Ba3Hf2Se8Sr [C2, monoclinic]
functional: DFT (PBEsol)
bulk elastic modulus: 28 GPa

Br2Cu2HgI2 [P1, triclinic]
functional: PET-OMat-S (machine-learned potential)
bulk elastic modulus: 16 GPa

BaGeTeO6 [P-6c2]
functional: SevenNet-l3i5 (machine-learned potential)
bulk elastic modulus: 90 GPa

ZrMn4Cu [F-43m]
functional: DFT (PBEsol)
bulk elastic modulus: 223 GPa

MgW2Si2 [P4/mbm]
functional: PET-OMat-S (machine-learned potential)
bulk elastic modulus: 173 GPa

Pb3SnO [Pm-3m]
functional: hybrid DFT (HSE06)
bulk elastic modulus: 59 GPa

MoWS6 [C2/m]
functional: hybrid DFT (HSE06)
bulk elastic modulus: 87 GPa

AcGaLi2SSe3 [Cm, monoclinic]
functional: PET-OMat-S+D3(BJ) (machine-learned potential)
bulk elastic modulus: 54 GPa

N2NbTa [Fmmm, orthorhombic]
functional: PET-OMAD-S (machine-learned potential)
bulk elastic modulus: 278 GPa

Ag2In3Sn [Fmm2, orthorhombic]
functional: PET-OMat-S (machine-learned potential)
bulk elastic modulus: 54 GPa

Li2Pb2S3 [C2/m, monoclinic]
functional: DFT (PBEsol)
bulk elastic modulus: 29 GPa

LaO8V2Y [I-4m2, tetragonal]
functional: DFT (PBEsol)
bulk elastic modulus: 125 GPa

CSnTiZr [P6_3mc, hexagonal]
functional: DFT (PBEsol)
bulk elastic modulus: 142 GPa

PbSi3 [Fmm2, orthorhombic]
functional: DFT (PBEsol)
bulk elastic modulus: 61 GPa

MnSiZn [P4/nmm, tetragonal]
functional: HISS
remark: not the ground state; doubtful
bulk elastic modulus: 73 GPa

CrV4W [P4/mmm, tetragonal]
functional: SevenNet-l3i5 (machine-learned potential)
remark: doubtful: the cell is unstable against strain in DFT
bulk elastic modulus: 240 GPa